Computed values

* YWN3 (Pm), -1.2% biaxial strain in the (001) plane: B1WC calculated band gap 1.80 eV